## Ba$_3$Fe$_2$IrO$_9$ in R3m, no. 160
r²SCAN results
crystallographic density D$_x$: 6.99 g/cm³
energy above the convex hull of competing phases: 32 meV/atom
atomization energy per atom: 5.33 eV per atom
N(E$_F$): 0.26 per eV per atom

## Pa$_2$TiO$_6$ in C2/c, no. 15
r²SCAN results
crystallographic density D$_x$: 8.87 g/cm³
energy above the convex hull of competing phases: 9 meV/atom
atomization energy per atom: 7.50 eV per atom
N(E$_F$): 0.28 per eV per atom

## Ca$_2$CuO$_3$ in Immm, no. 71
r2SCAN+rVV10 results
crystallographic density D$_x$: 4.32 g/cm³
energy above the convex hull of competing phases: -6 meV/atom
atomization energy per atom: 5.32 eV per atom
experiment: density 4.21 g/cm³ (single crystal, X-ray density)

## Li$_2$TiV$_3$O$_8$ in R-3m, no. 166
r²SCAN results
heat of formation: -2.75 eV per atom

## Ta$_5$Hg in P4/mmm, no. 123, no spin
r2SCAN+rVV10 results
heat of formation: 0.09 eV per atom

## CaCrCl$_4$ in P-1, no. 2
r2SCAN+rVV10 results
magnetic moment per atom: 0.00 μB/atom

## Mg$_2$PI in R-3m, no. 166
r2SCAN+rVV10 results
magnetic moment per atom: 0.00 μB/atom

## Li$_2$SrSiS$_4$ in I-42m, no. 121
PBE results
average volume per atom: 20.7 Å^3/atom

## ThScSb in P4/nmm, no. 129
r2SCAN+rVV10 results
heat of formation: -0.84 eV per atom

## CsBiS2 in R-3m
DD-RSH-CAM with spin-orbit coupling results
calculated minimum direct energy gap less the fundamental gap with the dielectric-dependent range-separated hybrid DD-RSH-CAM: 0.41 eV

## CrSbO$_3$ in Pnma, no. 62
r²SCAN results
crystallographic density D$_x$: 6.49 g/cm³
energy above the convex hull of competing phases: 204 meV/atom
atomization energy per atom: 4.63 eV per atom

## Li$_5$GaSe$_4$ in I-42m, no. 121
HSE06 results
heat of formation: -1.17 eV per atom

## HfTa$_2$N$_2$ in R-3m, no. 166
r²SCAN results
crystallographic density D$_x$: 14.92 g/cm³
atomization energy per atom: 7.66 eV per atom
N(E$_F$): 0.37 per eV per atom

## Li$_2$TcBr$_6$ in C2/m, no. 12
r2SCAN+rVV10 results
calculated electronic band gap: 1.71 eV

## Fe$_3$Al$_2$Cr$_3$O$_{12}$ in R3, no. 146
r²SCAN results
energy above the convex hull of competing phases: 38 meV/atom
atomization energy per atom: 5.62 eV per atom

## CuHgO2 in I41/a
r²SCAN results
calculated electronic band gap: 0.81 eV

## RbPt$_2$Se$_3$ in R-3m, no. 166
HSE06 results
calculated electronic band gap: 1.68 eV

## La$_3$Sn$_2$Si in C2/c, no. 15
r²SCAN results
average volume per atom: 30.2 Å^3/atom

## Li$_{21}$Co$_{11}$O$_{32}$ in C2, no. 5
r2SCAN+U results
calculated electronic band gap: 1.34 eV

## Mn4FeCr3F20 in P-1
HSE06 results
crystallographic density D$_x$: 3.67 g/cm³

## Cu$_3$BS$_3$ in C222$_1$, no. 20
HSE06 results
calculated minimum direct energy gap: 2.10 eV
crystallographic density D$_x$: 4.90 g/cm³
energy above the convex hull of competing phases: 112 meV/atom

## Ba2La2CoTe2O12 in R-3
r2SCAN+U results
average volume per atom: 13.8 Å^3/atom

## SnReCo2 in Fm-3m
r²SCAN results
calculated electronic band gap: 0.00 eV

## MnCuP in Pnma
r2SCAN+rVV10 results
magnetic moment per atom: 0.00 μB/atom

## RbF·2H$_2$O in I4mm, no. 107
r2SCAN+rVV10 results
heat of formation: -1.50 eV per atom

## Cs$_2$CuTaSe$_4$ in Fddd, no. 70
r2SCAN+rVV10 results
heat of formation: -1.16 eV per atom

## Bi2CoMnO6 in P21/c
r²SCAN results
magnetic moment per atom: 0.60 μB/atom

## ScK2RbF6 in Fm-3m
r²SCAN results
average volume per atom: 19.5 Å^3/atom

## α-MnSO$_4$
PBEsol+U+V results
d-state share of the valence band edge calculated with PBEsol+U+V: 10 %
mean Hubbard parameter U from linear-response calculations: 6.75 eV
linear-response inter-site V averaged over the ligands: 1.12 eV

## TlP4F in P21/m
r2SCAN+rVV10 results
calculated electronic band gap: 0.53 eV

## MgTaRu$_2$ in Fm-3m, no. 225
PBE results
magnetic moment per atom: 0.00 μB/atom

## GdPt8 in I4/mmm
PBE results
average volume per atom: 16.6 Å^3/atom